Q: What does r2SCAN shifted to the HSE06 gap give for BaSm2O4 [Pnma] (remark: 4f levels left out)?
A: The photon energy hν at the 1 per micron onset of direct absorption is 5.13 eV, the calculated absorption onset relative to the band gap is 0.50 eV, the photon energy hν at the 10 per micron onset of direct absorption is 6.06 eV, the α_dir(589 nm) is 0.00 per μm and the maximum theoretical PV efficiency for a 0.5-micrometer-thick absorber (direct absorption only) is 0.0 %.

Q: What does r2SCAN+rVV10 give for C9H7AgBF4N7 [P21/m, No. 11]?
A: The enthalpy of formation is -0.5 eV/atom.

Q: What does r²SCAN give for Ge2IrNd [Immm, No. 71]?
A: The reflectance at 450 nm is 44 %, the reflectance at 550 nm is 42 %, the reflectance at 633 nm is 44 % and the reflectance at 650 nm is 44 %.

Task: estimate the r2SCAN+U result for Ba2O9P2V [C2/c, No. 15].
Answer: magnitude of e²qQ/h at the V site 9.33 MHz, highest NQR transition frequency for V 1.98 MHz, P-site V_zz -2.11 ×10²¹ V/m² and electric field gradient asymmetry η at the phosphorus nucleus 0.89

Task: estimate the r²SCAN result for LaMg11 [I41/amd, No. 141].
Answer: La-site V_zz 0.26 ×10²¹ V/m², electric field gradient asymmetry η at the lanthanum nucleus 0.00, magnitude of e²qQ/h at the La site 1.29 MHz and highest NQR transition frequency for La 0.277 MHz

Task: estimate the r²SCAN result for KSrAsO4·8H2O [I41md].
Answer: band gap pressure coefficient 125 meV/GPa, calculated band gap volume deformation potential -5.06 eV, calculated rate of change of the minimum vertical gap with the natural logarithm of volume -5.06 eV and bulk modulus 40.4 GPa

Task: estimate the r2SCAN+U result for CaMn4O8 [R-3m, No. 166].
Answer: imaginary part of the interband dielectric function at 0.5 eV 0.12, imaginary part of the interband dielectric function at 0.75 eV 0.04, imaginary part of the interband dielectric function at 1 eV 1.1, imaginary part of the interband dielectric function at 1.25 eV 2.3, imaginary part of the interband dielectric function at 1.5 eV 1.6 and imaginary part of the interband dielectric function at 2 eV 0.94

Task: estimate the HSE06 result for C15H9BrN2O [P-1, No. 2].
Answer: calculated bandgap energy 2.9 eV

Q: What does r²SCAN give for FeN4Ti6 [Cmcm, No. 63]?
A: The magnetic moment per atom is 0.0 μ_B/atom.

Q: What does r²SCAN give for GePt8Sr3 [R3m, No. 160]?
A: The Ge-site V_zz is -10.4 ×10²¹ V/m², the electric field gradient asymmetry η at the germanium nucleus is 0.00, the magnitude of e²qQ/h at the Ge site is 49.3 MHz and the highest NQR transition frequency for Ge is 8.22 MHz.

Task: estimate the r²SCAN result for Al2CCoZr3 [Fd-3m, No. 227].
Answer: B_0 160 GPa

Task: estimate the r2SCAN+U result for Ra3VO5 [I4/mcm].
Answer: electron effective mass m* 6.10 m₀

Task: estimate the r²SCAN result for Ni2TaSn [P63/mmc].
Answer: volume-normalized absorption cross section of a small nanosphere in water (400–700 nm) 8.9 μm²/μm³ and volume-normalized absorption cross section of a small nanosphere in water (700–1350 nm) 3.8 μm²/μm³

Q: What does r2SCAN+rVV10 give for Rb3NaU3S8 [R-3m]?
A: The rubidium 4p occupation number per atom is 6.0, the occupied Rb 4p band center relative to the valence band maximum is -11.64 eV, the uranium 6d occupation number per atom is 2.3, the uranium 5f occupation number per atom is 2.9, the occupied U 5f band center relative to the valence band maximum is -0.96 eV and the sulfur 3p occupation number per atom is 4.7.

Q: What does r²SCAN give for YCu3Te3 [R-3]?
A: The average volume per atom is 24 Å³/atom.

Q: What does r2SCAN+rVV10 give for Cl8Ga2SrU [P2/m, No. 10]?
A: The modulus of the U atomic spin moment with SO coupling is 1.76 μB and the total spin mag. moment incl. SO coupling is 1.90 μB per formula unit.